First-principles data

| Formula | Space group | Theory | Average volume per atom [A^3/atom] |
|---|---|---|---|
| trigonal Mg3Zn3Se2Te4 | P3m1, no. 156 | MACE-MPA-0 (machine-learned potential) | 30 |
| orthorhombic MoW2Ge | Ama2, no. 40 | r2SCAN | 15 |